Formula; System; Functional; Remark; Differential reaction energy per molecule from 2.29 to 4.58 molecules/nm² (negative = favorable) [eV]
clean (-111) surface of monoclinic HfO2; ordered monolayer of the phosphonic acid C2H7O3P (R-PO(OH)2 → RPO3H* + H*, R = ethyl, H* on a surface anion); optB88-vdW on rev-vdW-DF2 geometries; "not checked against measurements; a small difference, which magnifies errors; at one density or more, a proton has passed between the heads, so the equation gives their average form; at one density or more, protons moved, so the layer isn't quite the equation's product"; -2.2